First-principles data

When Y2NiZnO6 in R-3 is calculated with PBEsol, the stiffness matrix element C33 is 234.6 GPa, the stiffness matrix element C44 is 37.34 GPa, the ν_H is 0.360, the longitudinal sound speed in the polycrystalline material is 6.043 km/s, the aggregate shear-wave velocity V_S is 2.830 km/s and the θ_D from elastic constants is 431.9 K.
When neutral xenon in an interstitial position in Mg2TiGa intermetallic in P4/mmm, no. 123 (32-atom cell, μ_i = μ_i(pure element)) is calculated with PBEsol, the energy of formation is 8.07 eV.
When niobium vanadium oxide (NbVO5) in Pnma, no. 62 is calculated with PBEsol, the formation enthalpy is -2.57 eV atom⁻¹.
We ran HSE06 on a manganese substitutional on copper in zirconium copper phosphide (Zr2CuP) in Amm2, no. 38 (substituted fraction x = 1/7) and found that its substitution energy is 1.88 eV.
We ran PET-MAD-S 1.6 (machine-learned potential) on ordered Ba0.5Sr1.5PdAg3Ga4 in Fmm2, no. 42 and found that its θ_D from elastic constants is 210.4 K.
We ran LDA on a tin substitutional on tellurium in stannite-type ZnCu2SiTe4 (substituted fraction x = 1/16) and found that its calculated E_LUMO − E_HOMO is 0.000 eV.
We ran LDA on a (100) film of Y8Ag2Ga intermetallic (slab thickness of about 8 Å, indexed in the ordered cell, Ag atoms nearest the surface replaced with Cd) and found that its vacuum work function is 3.65 eV.
We ran r2SCAN on AlGaRhRuTa2 in Amm2, no. 38 and found that its bulk modulus B_0 is 216 GPa.